First-principles data

1. Ba<sub>2</sub>CdS<sub>3</sub> (Pnma, #62): r²SCAN+rVV10 net magnetization 0.0 μB/atom
2. Ag<sub>3</sub>PTe<sub>4</sub> (Pmn2<sub>1</sub>, #31): r²SCAN+rVV10 net magnetization 0.0 μB/atom
3. Rb3Ge4 (Immm): r2SCAN net magnetization 0.0 μB/atom
4. BiGaTeO<sub>6</sub> (P-31c, #163): r2SCAN net magnetization 0.0 μB/atom
5. Tl<sub>2</sub>CdGeTe<sub>4</sub> (I-42m, #121): r2SCAN net magnetization 0.0 μB/atom
6. K2Cd2O3 (P21/c): r2SCAN net magnetization 0.0 μB/atom
7. Sb(SeO4)F3 (P212121): HSE06+D3 net magnetization 0.0 μB/atom
8. BaAgIn<sub>4</sub> (Cmcm, #63): r2SCAN net magnetization 0.0 μB/atom
9. Ag<sub>3</sub>V<sub>4</sub>O<sub>12</sub> (P1, #1): r²SCAN+U net magnetization 0.0 μB/atom
10. TiTeSe (P2<sub>1</sub>/m, #11): r²SCAN+D4 net magnetization 0.0 μB/atom
11. ZnPbAsP (I212121): r2SCAN net magnetization 0.0 μB/atom
12. AgInTe2 (I-42d): HSE06+D3 net magnetization 0.0 μB/atom